We ran r2SCAN+rVV10 on Cs4 Np3 Se8 U1 in R-3m and found that its atomic volume is 33.9 Å3/atom.

When In2 S2 Te2 Zn1 in P1 is calculated with r2SCAN+rVV10, the shear modulus of elasticity is 18.7 GPa, the E is 47.9 GPa, the Poisson's ratio (μ) is 0.28, the density is 5.12 g/cm3, the K is 35.9 GPa and the universal elastic anisotropy index is 1.9.

When C<sub>18</sub>H<sub>13</sub>NO<sub>4</sub> in P-1 is calculated with r2SCAN+rVV10, the average electron effective mass is 8.10 m₀.

When Bi2 La1 Mg1 in P4/nmm is calculated with r2SCAN+rVV10, the interband contribution to ε<sub>2</sub> at 0.5 eV is 28, the interband contribution to ε<sub>2</sub> at 0.75 eV is 29, the interband contribution to ε<sub>2</sub> at 1 eV is 21, the interband contribution to ε<sub>2</sub> at 1.25 eV is 13, the interband contribution to ε<sub>2</sub> at 1.5 eV is 12 and the interband contribution to ε<sub>2</sub> at 2 eV is 12.

We ran r2SCAN+U on La2CuTi3O10 in I-4m2 and found that its n(La 5d) per atom summed over filled states is 1.1, its barycentre of the filled part of the La 5d band referenced to the valence band edge E<sub>v</sub> is -2.72 eV, its n(La 4f) per atom summed over filled states is 0.2, its barycentre of the filled part of the La 4f band referenced to the valence band edge E<sub>v</sub> is -1.66 eV, its n(Cu 3d) per atom summed over filled states is 9.2 and its barycentre of the filled part of the Cu 3d band referenced to the valence band edge E<sub>v</sub> is -3.22 eV.

We ran r2SCAN+rVV10 on C4H8AgNO2S in P212121 and found that its elastic modulus c<sub>44</sub> is 8.7 GPa, its elastic modulus c<sub>55</sub> is 3.9 GPa and its elastic modulus c<sub>66</sub> is 22.9 GPa.

When O6 Pt1 Pu1 Ra2 in Fm-3m is calculated with r²SCAN, the electron effective mass m<sub>n</sub>* (density of states) is 16 m₀, the effective conduction band density of states (300 K) is 1.6e+21 cm⁻³, the splitting between the lowest CB and the next like-spin CB is 0.19 eV, the m<sub>h</sub>* is 8.3 m₀, the density of states effective mass of holes is 14 m₀ and the valence-band effective DOS at 300 K is 1.3e+21 cm⁻³.

When Fe1 Pd12 Ti3 in P4/mmm is calculated with r²SCAN, the DOS at E<sub>F</sub> is 0.13 per eV per atom.

When Ba2GaAl4Si3 in P-4m2 is calculated with r²SCAN, the interband contribution to ε<sub>2</sub> at 3 eV is 19 and the interband contribution to ε<sub>2</sub> at 5 eV is 6.3.

We ran r²SCAN on Cs1 O3 Sb1 in R-3 and found that its NN Sb–O separation is 2.01 Å and its NN Cs–O separation is 2.78 Å.

We ran r2SCAN+rVV10 shifted to the HSE06 gap on Er2 Nd1 S6 Tl3 in C2/m (remark: 4f levels left out) and found that its calculated excess of the optical onset over the energy gap is 1.02 eV, its absorption threshold for vertical transitions at α = 10 μm⁻¹ is 3.64 eV, its direct optical absorption coefficient α at λ = 589 nm is 0.00 per μm and its ideal solar conversion efficiency of a 0.5 micron thick PV cell without phonon-assisted absorption is 2.3 %.

When Ba2 O6 Sn1 Ta1 in I4/m is calculated with r²SCAN, the 400–700 nm absorption cross section per volume of a sphere in water in the small-particle limit is 2.0 μm²/μm³ and the 700–1350 nm absorption cross section per volume of a sphere in water in the small-particle limit is 17 μm²/μm³.

We ran r²SCAN on Pt2 Si3 in Pnma and found that its atomic volume is 16.0 Å3/atom.

We ran r²SCAN on B2 W3 in Immm and found that its 400–700 nm absorption cross section per volume of a sphere in water in the small-particle limit is 13 μm²/μm³ and its 700–1350 nm absorption cross section per volume of a sphere in water in the small-particle limit is 3.8 μm²/μm³.

We ran r²SCAN on Au1 Ga3 Ge2 Y3 in P-62m and found that its ε<sub>1</sub> at 633 nm is 5.1 and its imaginary part of the relative permittivity at 633 nm is 22.

When Mo1 Nb5 Ta4 in P4/mmm is calculated with r²SCAN, the E<sub>form</sub> is -0.02 eV per atom.

When Cu1 Rb2 S4 Ta1 in Fddd is calculated with r2SCAN+rVV10, the size of the Cu NMR quadrupolar coupling C<sub>Q</sub> is 7.82 MHz, the maximum copper nuclear quadrupole resonance (NQR) frequency is 4.04 MHz, the tantalum electric field gradient (V<sub>zz</sub>) is -12.0 ×10²¹ V/m², the (V<sub>xx</sub> − V<sub>yy</sub>)/V<sub>zz</sub> at the Ta site is 0.52, the size of the Ta NMR quadrupolar coupling C<sub>Q</sub> is 916 MHz and the maximum tantalum nuclear quadrupole resonance (NQR) frequency is 191 MHz.

We ran r²SCAN on Hf2CoSn2 in C2/m and found that its mean atoms-in-molecules (AIM) charge on Hf is 1.39 e, its mean atoms-in-molecules (AIM) charge on Co is -1.07 e and its mean atoms-in-molecules (AIM) charge on Sn is -0.86 e.

When Ti2CrAg in P4/mmm is calculated with r²SCAN, the K<sub>0</sub> is 110 GPa.

When Ca1 F5 Ti1 in P2<sub>1</sub>/c is calculated with r2SCAN+U, the mean-field ordering temperature is 7.6 K, the θ<sub>CW</sub> is 7.6 K and the spin wave (SW) bandwidth W<sub>SW</sub> is 7.8 meV.

When Cu1 Dy3 Se7 Sn1 in P6<sub>3</sub> is calculated with r2SCAN shifted to the HSE06 gap, the long-wavelength refractive index is 2.83, the ion-clamped dielectric constant is 7.99, the 589 nm refractive index is 3.21, the double refraction at long wavelengths is 0.001, the birefringence (λ = 589 nm) is 0.080 and the absorption threshold for vertical transitions at α = 1 μm⁻¹ is 2.18 eV.

When Au8 Sr3 in Immm is calculated with r²SCAN, the width of the hyperbolic region is 0.00 eV and the mean ε2 over 800–2500 nm (interband only, no Drude term) is 30.

We ran r²SCAN on Ag6Zn5Al in Cmmm and found that its resistivity × MFP, worst axis is 10.6 ×10⁻¹⁶ Ω m².

We ran r²SCAN on Ag4 Ca1 Sr1 in Imm2 and found that its atomic volume is 24.3 Å3/atom.